Hf2Si2O5N2 in non-crystalline form, one triplet O2 molecule, at one cell's bottleneck, in a ring of 2 Hf, 4 Si, 2 N and 4 O atoms, centred 1.84 Å from the nearest atom of the undisturbed glass, closest contact O to O 2.32 Å | r2SCAN+rVV10 (remark: a learned potential made the glass; the search can miss sites where the gas takes an electron or reacts; for the intact gas, which may also react with the glass) | length of the hop over the barrier 4.0 Å | largest net move of an atom of the glass in the hop over the barrier 0.5 Å | barrier of that single hop from its shallower side (at coarser settings) 0.85 eV | barrier of that single hop from its deeper side (at coarser settings) 1.99 eV
As2Se3 in non-crystalline form, one CO molecule, in the limiting constriction of one cell, whose centre lies 2.17 Å from the nearest atom of the undistorted network, shortest contact 3.07 Å for C···Se | r2SCAN+rVV10 (remark: a learned potential made the glass) | length of the hop over the barrier 5.1 Å | largest net move of an atom of the glass in the hop over the barrier 0.5 Å | barrier of that single hop from its shallower side (at coarser settings) 0.32 eV | barrier of that single hop from its deeper side (at coarser settings) 0.35 eV